CsReN2F2 [C2/c], uniaxial strain ∥ [100]: +2% / PBE0@PBE / computed smallest direct gap 2.661 eV
Cd2Zn3S4Se [R3m] / r²SCAN / computed smallest direct gap 1.737 eV
PbAl2ZrO6 [R32], at the lattice parameters of BaAl2ZrO6 / GGA-PBEsol / computed smallest direct gap 2.859 eV
zinc-blende SiGe [F-43m], (001) in-plane biaxial strain of +1%, no out-of-plane cell relaxation / PBE0 / computed smallest direct gap 3.130 eV